According to r2SCAN, boron at the Σ5 (210)[001] symmetric tilt grain boundary in bcc tungsten (1 solute atom per 0.90 nm²) (remark: this method missed its lab check) has a minimum segregation energy over all sites, relative to an interstitial site in bulk W (negative if bound) of -4.20 eV.
At the rev-vdW-DF2 level, the dissociation of adsorbed CH₃CH₂C into adsorbed CH₃CHC and H on Ni/Si-terminated NiSi(010) (b < a < c setting) shows a stretched C-H bond length in the TS geometry (bond breaking) of 1.52 angstrom, a TS imaginary mode frequency with a frozen slab (absolute value) of 860 cm-1, a Q_ads^TS (Bader, net) of -1.43 e and a change in forward activation energy on including zero-point energy of -0.16 eV.
At the HSE06 on r2SCAN+rVV10 geometries level, an anatase cell of 8 TiO₂ units with 2 Ga and 2 Sb occupying Ti positions (lowest-energy configuration found, zero stress) (remark: the same calculation in r2SCAN+rVV10 missed its lab check; these methods wrongly put other TiO2 phases below rutile) shows an energy with the rutile phase taken as zero of 86.4 meV per formula unit.
According to PBE0-D3(BJ)//ωB97X-D3(BJ), the gas-phase dissociative ionization e⁻ + Zr(SMe)4 → Zr(SMe)3⁺ (rearranged) + SMe + 2 e⁻ (remark: not checked against measurements) has an Eth (thermochemical, 0 K) of 9.85 eV.
According to transition-state theory on rev-vdW-DF2//r2SCAN+rVV10, the reaction O-H* + Hf(MeCp)2Me2 → O-Hf(MeCp)2Me* + CH4 (Hf(MeCp)2Me2 = dimethylbis(methylcyclopentadienyl)hafnium) at a full inhibitor layer of bis(dimethylamino)dimethylsilane (bound by SiMe2(NMe2)2 + H* → SiC4H12N* + C2H7N; 2.1 per nm²), less one molecule per cell, on a-SiO₂ with a surface OH coverage of 4.1 per nm² (at a gas pressure of 10 Pa, in a 1.45 nm² simulation cell) (remark: not checked against measurements; one patch of a glass that a learned potential made; the reference layer relaxed to a lower form; the slab has a lower form; with estimated vibrations) has a log10(net TOF / s⁻¹) at 150 °C, without competing reactions of -4.5, a log10(net TOF / s⁻¹) at 250 °C, without competing reactions of -4.1 and a log10(net TOF / s⁻¹) at 350 °C, without competing reactions of -3.9.
According to B2GP-PLYP-D3(BJ)//ωB97X-D3(BJ), the gas-phase reaction e + GeH₂(NH₃) → GeH(NH₃) + H⁺ + 2e (remark: not checked against measurements) has an Eth (thermochemical, 0 K) of 16.51 eV.
At the rev-vdW-DF2 level, a single Cu adatom on Si(100)-(2×1), with one F on each dimer atom (including any reaction with the surface) (remark: the same calculation in r2SCAN+rVV10 missed its lab check; an atom lies within the surface; it reacts with the surface, and a lower structure may well be missing) shows an energy released on adsorbing a free atom from vacuum (positive if exothermic) of 1.86 eV.
At the a mean-field microkinetic model on optB88-vdW//rev-vdW-DF2 (worse than guessing on published processes) level, the thermal ALD cycle W(CH₃)₆ → purge → Si₃H₈ → purge for WSi₂ on Si-terminated WSi₂(112) of the tetragonal phase (doses: 10 Pa for 2 s then 100 Pa for 10 s, with 5 s purges) (remark: this model missed its lab check; growth from the precursor alone may be false; the model has no sink for the precursor's carbon, so any that stays limits growth; saturation is unsure, as dense layers rebuild the surface; no growth of WSi2, with solid WC favoured; that may be false, as this functional puts deposition too far uphill; not yet steady) shows a net Si GPC at 100 °C of 0.00 atoms/nm² and a net W GPC at 100 °C of 0.00 atoms/nm².
According to r2SCAN, a Zn atom (bonded to 3 O; to 4 O without the defect; 2.58 Å from the defect) at an O vacancy holding two H (charge +2; as one H on metal and a hydroxyl; the missing O was bonded to 2 In and 1 Zn; nearest metals In at 2.1 Å, In at 2.1 Å, Zn at 2.6 Å, Zn at 3.6 Å and Zn at 3.6 Å) in InGaZnO₄ in a low-density amorphous state at 5.53 g/cm³ (remark: such values missed their lab check; a learned potential made the glass) has a ⁶⁷Zn quadrupole coupling C_Q (eQV_zz/h) of 53.5 MHz and an asymmetry parameter of the nuclear quadrupole interaction of 0.11.
According to r2SCAN + Boltzmann transport with a constant mean free path, In₃Zr (No. 139) (r2SCAN-relaxed structure) (remark: this method missed its lab check; the bands' parts of the mean Hall coefficient nearly cancel, so unequal scattering could change even its sign; so anisotropic that a polycrystal's value can lie far from the mean) has an effective carrier density derived from the magnitude of the averaged Hall coefficient at 295 K of 4.62 ×10²² cm⁻³ and a μ_Hall/ℓ (T = 295 K, MFP ℓ in nm) of 0.602 cm²/(V s).
At the r2SCAN level, interstitial H in amorphous In-Ga oxide (In:Ga = 2:1) (charge +1, as a hydroxyl whose O is bonded to In at 2.09 Å, In at 2.14 Å, In at 2.55 Å, with the next O 1.8 Å from H) (remark: a learned potential made the glass; this method's wavenumbers just missed their lab check) shows an O-H stretching mode frequency (harmonic) of 3223 cm-1, a d(O–H) of 0.992 angstrom and a Bader atomic charge of H of 0.62 e.
At the ωB97M-V//ωB97X-D3(BJ) level, gaseous Bi(SH) (name: (sulfanyl)bismuth) (remark: not checked against measurements) shows a VIE of 7.78 eV, an adiabatic ionisation energy of 7.77 eV, an electron affinity (vertical) of 1.37 eV, an EA_adiab of 1.47 eV and an anion vertical detachment energy of 1.48 eV.